DFT results

formula & space group & system & measured & method & calculated band gap [eV] \\
\hline
O$_{5}$SnW & Pm, No. 6 & +1.5% biaxial strain parallel to (001) & - & GLLB-SC & 1.79 \\
S$_{5}$SeW$_{3}$ & - & 2D form, uniaxial strain ε$_{xx}$ = +2.25%, x ∥ shortest lattice vector & - & HSE06@PBE & 2.14 \\
La$_{2}$LuO$_{6}$Y & P3m1, No. 156 & +1% [0001] uniaxial strain & - & DFT-PBEsol & 3.97 \\
GeNi$_{2}$Si & Pmc2$_{1}$, No. 26 & sheared by +2.25% between the [010] and [001] axes & - & LAK & 0.00 \\
HfGeSi2O8 & I-4m2 & +1.6% biaxial strain in the (001) plane, other dimensions held & - & BLYP & 0.78 \\
Ge$_{2}$OZr & Cmmm, No. 65 & - & - & LAK & 0.00 \\
In$_{3}$Pd$_{3}$Sn$_{2}$ & R3m, No. 160 & at 6 GPa & - & DFT-PBE & 0.00 \\
GeO$_{4}$Ti & Pmmm, No. 47 & +2% [100] uniaxial strain & - & GLLB-SC & 3.04 \\
Al$_{4}$Nb$_{3}$Ru$_{8}$Ti & R-3m, No. 166 & - & - & MS2 & 0.00 \\
N$_{2}$NbZr & Imma, No. 74 & -0.5% [100] uniaxial strain & - & DFT-PBE & 0.00 \\
RbPbI2Br & Pmmm & started as Pmmm & - & GW (G₀W₀@LDA) & 3.11 \\
KLaO$_{6}$Ti$_{2}$ & Fm-3m, No. 225 & - & - & B3LYP & 3.62 \\
cubic SrZrO3 & Pm-3m & - & - & DFT-PBEsol & 3.23 \\
cubic AlN & F-43m, No. 216 & +1.6% biaxial (110) strain at constant perpendicular cell length & unstrained AlN (zincblende, F-43m): band gap = 5.4 eV (0 K) & HSE06@PBE & 4.49 \\
HgCdSTe & R3m & on the lattice of HgZnSTe & - & DFT-PBEsol & 0.00 \\
CuAu-ordered GaInP$_{2}$ & - & - & Ga0.5In0.5P (alloy, F-43m): band gap = 1.9 eV (298 K, direct, random alloy (disordered Ga/In)) & DFT-PBE & 0.74 \\